Q: What does PBE+U give for TiHfSr2O6 in P4/mcc, no. 124 (remark: doubtful: it includes the strain energy of another functional's geometry)?
A: The energy relative to the I4/m ordering is 7.096 meV/atom.

Task: estimate the DFT (r2SCAN) result for NiSr2TeO6 in P4/mcc, no. 124 (remark: not the ground state; doubtful: it includes the strain energy of another functional's geometry).
Answer: energy relative to the I4/m ordering 120.0 meV/atom

Q: What does vdW-DF-cx give for AlScLa2O6 in P4/mbm, no. 127 (remark: doubtful: it includes the strain energy of another functional's geometry)?
A: The energy relative to the I4/m ordering is 11.65 meV/atom.

Task: estimate the r²SCAN+rVV10 result for Sr2HfZrO6 in P4/mbm (remark: doubtful: it includes the strain energy of another functional's geometry).
Answer: energy relative to the I4/m ordering 0.099 meV/atom

Q: What does DFT (PBEsol) give for NbRuPb2O6 in P4/mcc, no. 124 (remark: doubtful: it includes the strain energy of another functional's geometry)?
A: The energy relative to the I4/m ordering is 15.76 meV/atom.

Task: estimate the PBE+U result for IrTiSr2O6 in P4/mbm, no. 127 (remark: doubtful: it includes the strain energy of another functional's geometry).
Answer: energy relative to the I4/m ordering 5.720 meV/atom

Q: What does DFT (PBEsol) give for RuZrSr2O6 in P4/mbm, no. 127 (remark: doubtful: it includes the strain energy of another functional's geometry)?
A: The energy relative to the I4/m ordering is 20.06 meV/atom.

Task: estimate the DFT-LDA result for SnHfSr2O6 in P4/mbm, no. 127 (remark: doubtful: it includes the strain energy of another functional's geometry).
Answer: energy relative to the I4/m ordering 7.702 meV/atom